DFT results

1. MgHf5V4F30 (R-3): r2SCAN+U volume per atom 15.8 Å3/atom